Simulation summary

## Sn2(PO4)Cl (P21)
r2SCAN+rVV10 results
energy required to liberate one O2 molecule: 6.56 eV per molecule
mass of O2 liberated in step 1 per unit mass of starting material: 17.4 %

## cubic IrLaBaCsO6 (F-43m, #216)
DFT-r2SCAN results
remark: the crystal is unstable
energy required to liberate one O2 molecule: 1.42 eV per molecule

## LaCuO3 (Pm-3m)
DFT-r2SCAN results
remark: the crystal is unstable
energy required to liberate one O2 molecule: 1.26 eV per molecule

## cubic perovskite NbBaO3
DFT-r2SCAN results
energy required to liberate one O2 molecule: 9.93 eV per molecule
mass of O2 liberated in step 1 per unit mass of starting material: 3.8 %